Formula  Symmetry  Theory  Result  measured
CuGaTe2  Pna21, no. 33  r²SCAN+rVV10  density ρ 6.00 g/cm³; decomposition energy ΔEd (compound minus competing phases) 10 meV/atom; cohesion energy 3.35 eV per atom  CuGaTe2 (I-42d): cohesive energy = 3.239 eV per atom (heat of atomization); CuGaTe2 (chalcopyrite, I-42d): density = 5.95 g/cm³ (298 K)
Co2CrTe4  C2/m  r²SCAN  density ρ 7.43 g/cm³; decomposition energy ΔEd (compound minus competing phases) 53 meV/atom; cohesion energy 3.35 eV per atom; D(EF) 0.36 per eV per atom  -
simple cubic Ge  -  PBE  density ρ 6.06 g/cm³; decomposition energy ΔEd (compound minus competing phases) 245 meV/atom; cohesion energy 3.49 eV per atom; D(EF) 0.48 per eV per atom  Ge (Fd-3m): cohesive energy = 374.5 kJ/mol, or 3.881 eV per atom (heat of sublimation); Ge (phase not stated): density = 5.33 g/cm³ (77 K)
AuUSe  P4/nmm, no. 129  PBE  density ρ 12.45 g/cm³; decomposition energy ΔEd (compound minus competing phases) 72 meV/atom; cohesion energy 4.67 eV per atom; D(EF) 2.10 per eV per atom  -
FeCoSi  P-3m1, no. 164  r²SCAN+rVV10  density ρ 7.45 g/cm³; decomposition energy ΔEd (compound minus competing phases) 36 meV/atom; cohesion energy 5.28 eV per atom; D(EF) 0.21 per eV per atom  -
LaWBO6  P21, no. 4  PBE  density ρ 6.03 g/cm³; decomposition energy ΔEd (compound minus competing phases) 11 meV/atom; cohesion energy 6.87 eV per atom  -
MoCrB4  P-6m2, no. 187  r²SCAN  density ρ 6.00 g/cm³; decomposition energy ΔEd (compound minus competing phases) 156 meV/atom; cohesion energy 5.89 eV per atom; D(EF) 0.15 per eV per atom  -
NpPt2Si2  I4/mmm  r²SCAN  density ρ 12.69 g/cm³; decomposition energy ΔEd (compound minus competing phases) 65 meV/atom; cohesion energy 5.97 eV per atom; D(EF) 0.42 per eV per atom  -